Computed values

According to DFT (PBEsol), the band of the umbrella of CH3 bonded to O (one mode per cell) at the reacting site before the step OMe* → O* + CH3* (earlier: OMe is adsorbed alone) on pristine Rh(111) (in-plane cell area of 1.0 nm²) (remark: such values missed their lab check in r2SCAN+rVV10) has a harmonic frequency ω of 1375 cm-1. According to PBEsol with a finer k-mesh on r2SCAN+rVV10 geometries, a short-circuited TaN(111)/Al0.86B0.14N(0001)/TaN(111) capacitor with a wurtzite film and Ta-terminated electrodes (thickness: 8 cation planes, alloy ordering: zigzag chains of the minority cation, electrodes: B1 TaN strained to the film, domain state: single) (remark: the same calculation in HSE06 missed its lab check; an interface reacted) has an electron barrier height for polarization directed away from the interface of 1.82 eV, an electron barrier height for polarization directed toward the interface of 1.91 eV, a hole barrier height for polarization directed away from the interface of 2.60 eV and a hole barrier height for polarization directed toward the interface of 2.52 eV. According to PBEsol on HSE06 geometries, Cl on C's site next to Ti on Si's site in 4H-SiC (P63mc) (4H polytype, charge 0, spin 1/2, on the quasi-cubic site of C and the quasi-cubic site of Si, about Cs symmetry, nucleus: Ti with 4 C at 1.96 to 2.39 Å, 1 Cl at 2.41 Å and 1 Si at 2.64 Å, part of the defect and with the most spin) (remark: transition-metal guests' couplings missed their lab check; the ground state is unsure; the orbital term is left out, and may be large) has a dipolar hyperfine constant T for ⁴⁷Ti (A∥ = a_iso + 2T) of 8.94 MHz. According to PBEsol ΔSCF on r2SCAN+rVV10 geometries, a Mo atom (in F6Mo; bonded to 6 F, and to O of the surface) of reacted MoF6 (split into F5MoO (with O from the slab, on Ga) and F (on Ga)) on hydroxylated β-Ga2O3(010) surface with 5.8 terminal and 5.8 bridging OH groups per nm² (adsorbed at an areal density of 0.73/nm²) (remark: its lab check passed, but had no case like this; its calibration, in a metal, may not carry over; other products may be lower; less sure, as electrons probably drifted into a level that the hole pulls down; functionals disagree widely; less sure for a transition metal in a compound) has a Mo 3d5/2 core ionization energy (relative to the vacuum level of the surface with no adsorbate, calibrated using one experimental peak) of 238.71 eV. At the r2SCAN with semicore states level, a Zn atom (bonded to 5 O at 1.98 to 2.16 Å) in a-In–Ga–Zn–O with cation ratio In:Ga:Zn = 1:2:1 (defect-free quenched configuration #5) (remark: such values missed their lab check; a learned potential made the glass) shows a C_Q (e²qQ/h) of ⁶⁷Zn of -14.4 MHz. At the r2SCAN+rVV10 level, the ligand transfer Cl* + CH3COOH → CH3COO* + HCl, which hands CH3COO to a top Cu atom (originally bonded to 3 Cl) on CuCl(110) (surface area of 1.60 nm² per cell) (remark: the whole slab distorted, so it may not be the real surface) shows a zero-point energy correction to the pre-reaction adsorption energy of 0.02 eV. At the ωB97X-D3(BJ) level, the gas-phase reaction MoOCl4 + SiF(OSiH3)3 → MoOCl3F + SiCl(OSiH3)3 (second reactant: a molecular model of a fluoride; surface modeled: silica) shows a change in entropy from reactants to products at 298 K and 1 bar of 20.2 J/(mol K). According to HISS, C on O's site near the interface of amorphous SiO2 on amorphous InGaZnO4 (model 2) (a-SiO2 side of interface 1, d = 1.7 Å) (remark: one site in one model; a metastable level in HSE06; includes a wider rearrangement of the stack; an unsure charge correction; the same calculation in HSE06 missed its lab check) has a thermodynamic charge-state transition energy (+4/+3) measured from the valence band top of amorphous InGaZnO4 of 2.33 eV and a thermodynamic charge-state transition energy (+3/+2) measured from the valence band top of amorphous InGaZnO4 of 2.74 eV. At the harmonic transition-state theory on optB88-vdW//rev-vdW-DF2 level, Hf(NH)Cl2* dissociation to Hf(NH)Cl* + Cl* on the HfN(100) surface exposing both Hf and N (remark: the same calculation in rev-vdW-DF2 missed its lab check on barriers) shows a log10 of the forward rate constant in s⁻¹ at 200 °C of 8.0, a log10 of the forward rate constant in s⁻¹ at 300 °C of 8.8, a log10 of the forward rate constant in s⁻¹ at 400 °C of 9.4 and a lg(k_rev/s⁻¹) at 300 °C, site-normalised, unit coverages of 7.4. According to hybrid DFT (HSE06), interstitial O near the Al2O3/Al0.25Ga0.75N(0001) interface (4.8 Å into the Al0.25Ga0.75N from interface 1, the Ga face, (0001), of Al0.25Ga0.75N against Al2O3, bonded to 2 Al + 2 Ga at charge +2, bonded to 3 Al at charge -2) (remark: one site in one model; a metastable level; includes a wider rearrangement of the stack; the defect moves or rebonds away from this site; this method missed its lab check; includes rebonding) has a position of the vertical -1 → -2 level above the top of the valence band of Al0.25Ga0.75N of 4.25 eV, a relaxation energy after the vertical transition from charge -1 to -2 of 1.68 eV, a position of the vertical -2 → -1 level above the top of the valence band of Al0.25Ga0.75N of 1.21 eV, a relaxation energy after the vertical transition from charge -2 to -1 of 1.36 eV and a mass-weighted distortion ΔQ (-1/-2) of 4.2 amu^½ Å. At the r2SCAN with a full core hole level, an O atom (neighbours In at 2.14 Å (which has 4 O), In at 2.21 Å (6 O), Zn at 2.28 Å (4 O), In at 2.33 Å (5 O)) in indium zinc oxide (amorphous, 5 In per 1 Zn) (defect-free melt-quenched model 7, after rearrangement to a lower-energy configuration, 1 eV broadening, energies calibrated against the measured peak of ZnO) (remark: such values missed their lab check; a learned potential made the glass) shows a X-ray absorption onset E_onset at the O K edge (0.25 Mb criterion) of 531.00 eV, a normalized first moment of the O K-edge XAS spectrum over 528–548 eV of 538.20 eV, an O K-edge NEXAFS peak position (1st of 3) of 532.7 eV, an energy of the 2nd of 3 peaks in the O K-edge XANES of 537.1 eV and an energy of the 3rd of 3 absorption maxima at the oxygen K edge of 546.3 eV. According to rev-vdW-DF2, atomic I adsorbed on Si-terminated C54-TiSi2(111) precovered with 1.7 C6H6 per nm² (1.82 nm² cell) has a shortest I-Ti distance (adsorbate I, surface Ti) of 2.99 Å. At the hybrid DFT (HSE06) level, the germanium–vacancy complex (Ge(B)–V(B)) in c-BAs (at the energy minimum of the migration path) (remark: not checked against measurements) shows a lowest principal value of the elastic dipole tensor for q = -2, EF = E_VBM (positive = expansive) of 10.1 eV, a middle of the three eigenvalues of the elastic dipole P, charge state q = -2, Fermi level pinned at the VBM, P > 0 for expansion of 12.7 eV and a largest eigenvalue of the defect force-dipole tensor at charge -2, with the Fermi level at the valence band edge (positive when the defect expands the lattice) of 13.6 eV. According to HISS, bismuth incorporated on the silicon sublattice in sinoite (Si2N2O) (N↑ − N↓ equivalent to 1 μB at q = -2 and 0 μB at q = -3, higher-lying local minimum at q = -2) (remark: it has rearranged away from the named sites; one charge is never the lowest (negative U); the same atoms are lower as another defect; such values missed their lab check) has an E_opt (vertical), electron photoionization to the conduction band from charge -3 of 2.75 eV and an Eem^vert (h⁺ capture, initial q = -3) of 4.68 eV. According to PBEsol ΔSCF on r2SCAN geometries, the aluminum–hydrogen complex (Al(Ti)–H(i)) in tetragonal SrTiO3 (I4/mcm) (charge 0, atom: Sr with 1 H at 2.40 Å and 12 O at 2.57 to 3.00 Å, 2.4 Å from the defect) (remark: such values missed their lab check, which had only other elements) has a Sr 3d core-electron binding energy shift (ΔCEBE) relative to the pristine lattice of -0.06 eV. According to DFT (r2SCAN), Bi diffusion along the Σ11 [1-10] symmetric tilt boundary with a (113) boundary plane in fcc Ir (remark: this method missed its lab check) has an Ea along [1-10], with any defect formation energy included of 2.66 eV, an Ea along [33-2], with any defect formation energy included of 3.51 eV, a change in diffusion activation energy from bulk to boundary (direction of lowest activation energy) of -0.83 eV and a segregation-corrected activation energy difference, Qgb + E_seg − Q_bulk (easiest direction) of -1.80 eV. According to rev-vdW-DF2, the band of the bend of OH bonded to Si (mixed with the motion of the slab's own bonds; Si-O stretch of OH bonded to Si; the lower in wavenumber of 2 such; 2 modes per cell) at the reacting site after the step O-HfCl3* + HCOOH → O-HfCl2(O2CH)* + HCl (earlier: HfCl4 binds at O-H and loses Cl as HCl) on (101) surface of α-cristobalite SiO2 with 4.9 Q³ silanols/nm² (in-plane cell area of 1.6 nm²) (remark: such values missed their lab check in r2SCAN+rVV10; the product may have lower forms; less sure, as it couples to atoms that were held) has an intensity-weighted average harmonic wavenumber of 850 cm-1. At the optB88-vdW//rev-vdW-DF2 level, the reaction Ni(EtCp)2* → Ni(cyclo[C(CHCH3)CHCHCHCH])(EtCp)* + H* on Al/Ni-terminated NiAl(110) precovered with 2.4 (EtCp) per nm² (1.64 nm² cell) (remark: the same calculation in rev-vdW-DF2 missed its lab check on clean surfaces' barriers; the barrier may be too high, as the path starts above the reactants' lowest state; the layer rearranges into a higher form than its reference, and a lower one may exist; the search may have missed a lower arrangement of the layer) shows a forward activation barrier from the adsorbed reactant of 1.79 eV, a transition-state level on the energy profile, with the gas-phase reactant as zero of 0.59 eV and a difference in gas-referenced transition-state energy between the covered and clean surfaces (covered − clean) of 0.78 eV. According to DD-PBE0 on HSE06 geometries, technetium incorporated on the silicon sublattice in beta-Si3N4 (charge -2, spin 1/2, about C1 symmetry, nucleus: Si with 4 N at 1.64 to 1.77 Å, 3.03 Å from the atom with the most spin) has a Voronoi spin population of the atom of 0.017 electrons. At the DFT (r2SCAN) level, Cu_In with added H near the a-HfO2/a-In2O3 interface (a-In2O3 side of interface 1, d = 3.2 Å) (remark: one site in one model; includes a wider rearrangement of the stack; not checked against measurements) shows a H dissociation energy to interstitial H 4.9 Å into a-In2O3, EF at the VBM of a-In2O3 of -0.12 eV. At the r2SCAN+rVV10 level, polar orthorhombic (Pca21) ZrO2 with Gd on 12.5% of the cation sites and compensating vacancies on 3.12% of the O sites (clamped to the polar phase's (001) plane at -2% biaxial strain, in its own lowest orientation, one quasi-random Zr28Gd4O62 cell) shows a cell volume normalised by the number of cation sites of 34.63 Å^3 and an average in-plane stress (positive = tensile, negative = compressive) of -2.8 GPa. At the HSE06 on r2SCAN geometries level, an O atom (bonded to 1 In and 3 Zn; 3.25 Å from the defect) (the higher in coupling of 2 such) at an O vacancy holding one H (charge +1; as H on metal; the missing O was bonded to 1 In and 3 Zn; nearest metals Zn at 2.0 Å, Zn at 2.1 Å, In at 2.4 Å, Zn at 2.8 Å and Zn at 3.4 Å) in indium zinc oxide (amorphous, 1 In per 3 Zn) (remark: such values missed their lab check; a learned potential made the glass) shows a ¹⁷O quadrupole coupling constant (C_Q) of 3.38 MHz. At the r2SCAN ΔSCF on r2SCAN+rVV10 geometries level, an N atom (in C11H24HfN3; bonded to H, 2 C and Hf; donating an H bond to O) of reacted HfCp(NMe2)3 (turned into C11H24HfN3 (with H from the slab, on O)) on Ge(100)-(2×1), with one OH and one H on each dimer, and every OH on the same side of the row (coverage 0.78 per nm²) (remark: not checked against measurements; other products may be lower) shows a N 1s binding-energy shift relative to gas-phase HfCp(NMe2)3 (N bonded to 2 C and Hf), averaged over 3 atoms of this kind of 1.38 eV, an initial state contribution to the N 1s XPS shift relative to N bonded to 2 C and Hf in HfCp(NMe2)3 vapour, mean of 3 such atoms of 1.92 eV and a core-hole screening contribution to the nitrogen 1s shift relative to N bonded to 2 C and Hf in gaseous HfCp(NMe2)3, mean of 3 such atoms of -0.54 eV. According to r2SCAN+rVV10, a shorted capacitor of polar (Pca21) Hf0.5Zr0.5O2 (001) between RuAl(110) electrodes (8 cation planes thick, ordered alloy, CsCl-type RuAl strained to fit the film, abrupt single-domain model, polarization counted from cubic fluorite, with 1/2 N added for each outermost cation at its top interface, polarized toward the top interface, at the interface that the polarization points away from) (remark: not checked against measurements) has an areal density of Zr(film)–Ru(electrode) contacts of 6.3 per nm², a smallest interatomic separation between film-side Zr and electrode-side Ru of 2.70 Å, an average contact length d_avg from zirconium in the film to ruthenium in the electrode of 3.24 Å, an areal density of Hf(film)–Ru(electrode) contacts of 6.3 per nm², a smallest interatomic separation between film-side Hf and electrode-side Ru of 2.75 Å and an average contact length d_avg from hafnium in the film to ruthenium in the electrode of 3.30 Å. At the TASK level, a silicon vacancy close to the Si(001)/Si2N2O interface (Si side of interface 1, 2.3 Å in, site bound to 4 Si) (remark: one site in one model; one charge is only metastable; a nearby site is lower; a lower state of another sort isn't counted; includes a wider rearrangement of the stack; not converged with the cell's size; the same calculation in HSE06 missed its lab check) shows an E(+2/+1) − EV, with EV of Si of -0.24 eV and an E(0/-2) − EV, with EV of Si of 1.22 eV. At the HISS level, substitutional F at the O site in a-InGaZnO with In:Ga:Zn = 4:2:3 (at an O site with original In–O bond lengths of 2.05, 2.10 and 2.11 Å) (remark: a learned potential made the glass; not checked against measurements; one site in one model) shows a Fermi level, counted upwards from the conduction band minimum, at which the ion takes two electrons and parts into a neutral O vacancy and a distant ion (charge +1) of 0.24 eV. At the RPBE on r2SCAN geometries level, Li(i) diffusion in orthorhombic RhSi (Pnma) (cell setting with b < a < c) (remark: not checked against measurements) shows an Em along [010] of 1.14 eV, a migration energy in the (100) plane of 1.25 eV, a migration energy for three-dimensional diffusion of 1.90 eV and a highest saddle-point energy along the Li diffusion path relative to bulk Li of 2.11 eV. According to hybrid DFT (HSE06), a carbon dangling bond (three silicon neighbors) with added chlorine near the interface between Al2O3 and the (0001) face of 4H-SiC (1.0 Å inside 4H-SiC from interface 2, Al2O3/4H-SiC on the (000-1) C face) (remark: one site in one model; a metastable level; a lower structure may be missing; includes a wider rearrangement of the stack; the carrier is trapped on other atoms nearby; this method missed its lab check) has a position of the 0/-1 charge transition level relative to the valence-band maximum of 4H-SiC of 1.58 eV. According to RPBE//r2SCAN+rVV10, the reaction La(CF3COO)* + Cl* + CF3COOH(g) → La(CF3COO)2* + HCl(g) at a top La atom (originally bonded to 8 Cl) on LaCl3(10-10) (surface area of 1.96 nm² per cell) (remark: not checked against measurements) has a ΔE_uptake of the ligand of 0.33 eV. At the r2SCAN-D4/SMD//B3LYP-D4 level, the aqueous cleavage of the Si-N bond of Si(NHSiH3)(NH2)2-NH2 (a cluster model of silicon nitride) by H2F3⁻ (3 further explicit waters, etchant at 1 mol/L, associative path) (remark: this method missed its lab check; ωB97M-V's Si-N barriers are far below those from measured etch rates) shows a Δ‡G at 25 °C (greatest increase from the reactants or any preceding local minimum) of 27.3 kJ/mol and a log10 of the per-bond transition state theory rate in s⁻¹ at 25 °C in 1 M etchant of 8.0. At the B3LYP-D4/C-PCM level, the second intermediate in the aqueous cleavage of the Si-Si bond of SiH2F-SiH3 (a cluster model of silicon) by HF2⁻ with NH4⁺ (3 further explicit waters, etchant at 1 mol/L, its parts already together, associative path; at this point: with the bond broken and a new group on the center) shows a d(Si–Si) for the bond to the leaving group of 4.141 Å. According to RPBE on rescaled r2SCAN geometries, the Al_Cu–Mo_Cu defect pair in cubic Cu (Fm-3m) (cell with 108 lattice sites, actual separation 2.64 Å, nominal site separation 2.53 Å, 4 mutual host neighbours) (remark: the same calculation in r2SCAN missed its lab check on indium's pairs in Cu and Ag) has an E_bind (> 0 attractive, < 0 repulsive) of 0.144 eV.